DFT results

According to DD-r2SCANH with spin-orbit coupling, NaInSi2O6 (C2/c) has an E_g^dir − E_g (DD-r2SCANH) of 0.16 eV.